MACE-MPA-0 (machine-learned potential) run on B2 RuZr, Mn on the Zr site (Mn_Zr), 1/16 substitution finished: substitution energy E_sub = 1.47 eV
GGA-PBE run on SnSiC2 (space group P3m1), (11-20) surface, 5.0 Å film (remark: doubtful: the gap is so narrow that the bands may be crossed or inverted) finished: calculated lowest direct bandgap = 0.085 eV
GFN1-xTB (tight binding) run on Mo2WNbS8 (space group #1), neutral S-site vacancy (V_S) (site 1 of 8), supercell size: 24 atoms finished: DOS within ~0.4 eV of E_F = 0.367 states/eV per atom
PET-OMat-S (machine-learned potential) run on ordered InTe0.5Se0.375S0.125, 2D slab (remark: doubtful: the cell and its end members may not have kept one structure) finished: mixing enthalpy ΔH_mix with respect to In2TeSe and In2TeS in the same 2D structure = -0.447 meV atom⁻¹
GGA-PBEsol run on ordered Si0.5Ge0.5 (space group #156), (11-20) surface, 3.9 Å layer with hydrogen surface passivation finished: VBM depth below vacuum = 4.97 eV
RPBE run on CuNaSe (space group #129), neutral Cu-site vacancy (V_Cu), supercell size: 24 atoms finished: calculated maximum bandgap in the neighbourhood of the Fermi energy = 0.605 eV, calculated energy gap between occupied and unoccupied states = 0.000 eV
r²SCAN run on W3MoTe8 (space group Pmm2), neutral Mo-on-W antisite (site 2 of 3), 24-atom cell finished: calculated maximum bandgap in the neighbourhood of the Fermi energy = 0.894 eV, calculated energy gap between occupied and unoccupied states = 0.894 eV
HSE run on MgCd2Zn3O6 (space group R3) finished: calculated bandgap = 2.24 eV
GGA-PBEsol run on In3Ni2 (space group #164), neutral In-site vacancy (V_In) (11-fold site), supercell size: 30 atoms finished: average outward relaxation of the first-neighbor shell around the defect = -0.088 Å, maximum host-atom displacement = 0.323 Å
GGA-PBEsol run on GeSSe, neutral Ge-site vacancy (V_Ge) in a sheet, with -1% equibiaxial in-plane strain applied to a 36-atom cell (remark: doubtful) finished: total spin moment per cell = 0.245 μB, maximum site-projected spin moment = 0.008 μB
optB86b-vdW run on ordered W0.25Mo0.75S0.5Se1.5 (space group #156), neutral native Se interstitial (Se_i), 36-atom simulation cell, with respect to the elemental phases (remark: doubtful: it includes the strain energy of another functional's geometry) finished: formation energy = 2.98 eV
DFT-LDA run on HgZnTe2 (space group R3m) finished: mean atomic volume = 30.3 Å3/atom
DFT-LDA run on In12TeSe10S, 2D slab finished: conduction band minimum below the vacuum level = 4.41 eV
PW91 run on ordered TaAs0.5P0.5, (010) thin film, thickness ≈ 8 Å, indexed as {100} in the underlying tetragonal cell, Bi substituted for the outermost As finished: WF = 4.39 eV
HSE06@PBE run on ordered Mg0.5Cd0.5S (space group #156), (11-20) surface, film thickness 6.0 Å finished: calculated lowest direct bandgap = 3.654 eV
GGA-PBEsol run on Ga3Al2AsSb4 (space group Cm), (010) surface, 6.4 Å film finished: surface energy γ = 0.62 J/m2